C interstitial at the asymmetric Σ27 (1 -4 1)/(-11 -4 5) grain boundary in fcc Rh (35.4° misorientation) (site ranked 117 of 129 from the most stable by a learned potential, 1.09 solute atoms per nm²) was studied in PBEsol (remark: not checked against measurements), where its segregation energy from its most stable site in bulk Rh (negative if bound) equals 0.87 eV.